Q: What does r2SCAN+rVV10 give for a C atom (bonded to H, N and C, and to C of the surface) of intact adsorbed pyridine on symmetrically dimerized bare diamond(100)(2×1) surface (adsorbed at an areal density of 0.99/nm²)?
A: The bond length C-H is 1.09 Å, the bond length C-N is 1.45 Å, the bond length C-C is 1.57 Å, the bond length C-C (to the surface) is 1.55 Å and the height above the adsorbate-free surface's top heavy atom is 1.5 Å.